DFT results

Formula  Space group  Case  Method  Remark  Result  expt.
NdBrF2  P21/m, No. 11  gap: G0W0  the Bethe-Salpeter equation (on r2SCAN's bands, from G0W0's gap)  4f levels left out  computed lowest dipole-allowed excitonic transition energy (using the G_0W_0 gap) 6.92 eV  -
huntite-type lanthanum scandium borate  -  -  r²SCAN  -  crystallographic density Dx 3.80 g/cm3; energy relative to the most stable decomposition products -6 meV/atom; E_coh 7.04 eV/atom  LaSc3(BO3)4 (monoclinic, C2/c): density 3.8 g/cm³ (single crystal, undoped)